Simulation summary

Al1 Ga1 (P4/mmm) (under 2 GPa pressure) was studied in rVV10, where its volume equals 17.1 Å^3/atom.

Li1 S3 Ta1 (R3c) was studied in PBE0@PBE, where its calculated band-gap energy equals 2.36 eV.